r2SCAN meta-GGA gives Mg5STe4 [R3m, #160] a ρ of 3.513 g/cm³, an average nearest-neighbor distance of 2.687 angstrom, a unit cell dimension a of 4.454 angstrom and a mean distance d_avg of the 4 nearest atoms from the Mg site of 2.735 angstrom.

r2SCAN meta-GGA predicts that GaAlBP3 [Imm2, #44] has a ρ of 3.206 g/cm³, an average nearest-neighbor distance of 2.204 angstrom, a unit cell dimension a of 3.602 angstrom, a cell parameter along the b axis of 3.620 angstrom, a lattice parameter c of 15.92 angstrom and a mean distance d_avg of the 4 nearest atoms from the P site of 2.245 angstrom.

HSE06 hybrid DFT gives BaAsO3 [Fm-3m, #225] a ρ of 6.683 g/cm³, an average nearest-neighbor distance of 2.095 angstrom, a unit cell dimension a of 8.027 angstrom and a mean distance d_avg of the 6 nearest atoms from the As site of 2.007 angstrom.

r2SCAN meta-GGA predicts that Li2ThGeSe4 [P2/m] has a ρ of 5.554 g/cm³, an average nearest-neighbor distance of 2.836 angstrom, a unit cell dimension a of 6.823 angstrom, a cell parameter along the b axis of 4.156 angstrom, a lattice parameter c of 7.098 angstrom and a conventional unit-cell parameter β of 109.5 °.

r2SCAN meta-GGA gives La2Rh4NiPdB2 [I4/mmm, #139] a ρ of 9.514 g/cm³, an average nearest-neighbor distance of 2.274 angstrom, a unit cell dimension a of 6.034 angstrom, a lattice parameter c of 8.400 angstrom, a mean Ni–neighbor distance (2 nearest neighbors) of 2.003 angstrom and a mean Pd–neighbor distance (2 nearest neighbors) of 2.197 angstrom.

HSE06 hybrid DFT gives Ba2GeSiN4 [I-4] a ρ of 5.986 g/cm³, an average nearest-neighbor distance of 2.024 angstrom, a unit cell dimension a of 5.654 angstrom, a lattice parameter c of 7.486 angstrom and a mean distance d_avg of the 4 nearest atoms from the Ba site of 2.773 angstrom.

r2SCAN meta-GGA gives Ti4ZnAlN2 [P-6m2] a ρ of 4.973 g/cm³, an average nearest-neighbor distance of 2.254 angstrom, a unit cell dimension a of 2.988 angstrom, a lattice parameter c of 13.47 angstrom and a mean distance d_avg of the 3 nearest atoms from the Ti site of 2.073 angstrom.

r2SCAN meta-GGA predicts that TiMoCN [Pmm2, #25] has a ρ of 6.929 g/cm³, an average nearest-neighbor distance of 2.152 angstrom, a unit cell dimension a of 2.765 angstrom, a cell parameter along the b axis of 2.918 angstrom, a lattice parameter c of 5.045 angstrom and a mean distance d_avg of the 6 nearest atoms from the Mo site of 2.167 angstrom.